DFT results

At the r2SCAN level, Ba$_{2}$Pd$_{2}$Au in Immm shows a perceptual lightness L* of 71, a CIELAB red-green coordinate a* of 5, a b* (CIELAB color) of 1 and a chroma C* of 5. At the r2SCAN level, Pd$_{2}$CuAg$_{5}$ in Pbam shows a perceptual lightness L* of 81, a CIELAB red-green coordinate a* of 3, a b* (CIELAB color) of 9 and a chroma C* of 9. At the r2SCAN level, Sc6Os7Al16 in Fm-3m shows a perceptual lightness L* of 76, a CIELAB red-green coordinate a* of 1, a b* (CIELAB color) of 7 and a chroma C* of 7. At the r2SCAN level, ScMg8 in I4/mmm shows a perceptual lightness L* of 91, a CIELAB red-green coordinate a* of 0.00, a b* (CIELAB color) of 0.00 and a chroma C* of 0.00. According to r2SCAN, Ti$_{3}$Si in Pm-3m has a perceptual lightness L* of 79, a CIELAB red-green coordinate a* of -5, a b* (CIELAB color) of 1 and a chroma C* of 5. At the r2SCAN level, La2Pd4Sn3 in Cmce shows a perceptual lightness L* of 76, a CIELAB red-green coordinate a* of 1, a b* (CIELAB color) of 6 and a chroma C* of 6. At the r2SCAN level, BaInAl in Pnma shows a perceptual lightness L* of 81, a CIELAB red-green coordinate a* of 2, a b* (CIELAB color) of -3 and a chroma C* of 3. According to r2SCAN, Sc$_{4}$PtGe$_{3}$ in Pmm2 has a perceptual lightness L* of 74, a CIELAB red-green coordinate a* of 4, a b* (CIELAB color) of 5 and a chroma C* of 6. At the r2SCAN level, Ni$_{3}$InGa$_{2}$ in P6/mmm shows a perceptual lightness L* of 82, a CIELAB red-green coordinate a* of 1, a b* (CIELAB color) of 10 and a chroma C* of 10. At the r2SCAN level, HoRh$_{3}$C in Pm-3m shows a perceptual lightness L* of 79, a CIELAB red-green coordinate a* of -6, a b* (CIELAB color) of 0.00 and a chroma C* of 6. At the r2SCAN level, Ag$_{8}$P in I4/mmm shows a perceptual lightness L* of 85, a CIELAB red-green coordinate a* of 4, a b* (CIELAB color) of 4 and a chroma C* of 5. At the r2SCAN level, Hf$_{4}$CrZn$_{3}$ in P4/mmm shows a perceptual lightness L* of 78, a CIELAB red-green coordinate a* of 0.00, a b* (CIELAB color) of 2 and a chroma C* of 2. According to r2SCAN, TaV$_{5}$S$_{2}$ in Immm has a perceptual lightness L* of 79, a CIELAB red-green coordinate a* of 0.00, a b* (CIELAB color) of -1 and a chroma C* of 1. At the r²SCAN+rVV10 level, HfBi2 in I4/mcm shows a perceptual lightness L* of 81, a CIELAB red-green coordinate a* of -1, a b* (CIELAB color) of 2 and a chroma C* of 2. According to r²SCAN+rVV10, Tl3Ca2CeSe6 in #12 has a perceptual lightness L* of 55, a CIELAB red-green coordinate a* of 5, a b* (CIELAB color) of 6 and a chroma C* of 8. According to r2SCAN, TiV$_{2}$B$_{2}$ in P4/mbm has a perceptual lightness L* of 78, a CIELAB red-green coordinate a* of 1, a b* (CIELAB color) of 3 and a chroma C* of 4.